Computed values

We ran r²SCAN on Ti5NbIr2 (P-4m2, tetragonal) and found that its shortest Ti–Nb bond length is 2.48 Å, its d_NN(Ti–Ti) is 2.53 Å and its shortest Ti–Ir bond length is 2.78 Å.

When C14H12N2O4Pb (P-1) is calculated with r2SCAN+rVV10, the shortest N–H bond length is 1.01 Å, the shortest H–C bond length is 1.08 Å, the shortest C–O bond length is 1.25 Å, the shortest N–C bond length is 1.38 Å, the d_NN(C–C) is 1.39 Å and the shortest Pb–O bond length is 2.44 Å.

We ran r²SCAN on Mg6InGa6 (Immm) and found that its d_NN(Ga–Ga) is 2.76 Å, its shortest Mg–Ga bond length is 2.90 Å and its shortest Mg–In bond length is 3.23 Å.

We ran r2SCAN+rVV10 on NaPaPuS4 (Imma) and found that its shortest Pa–S bond length is 2.72 Å, its shortest Na–S bond length is 2.75 Å and its shortest Pu–S bond length is 2.79 Å.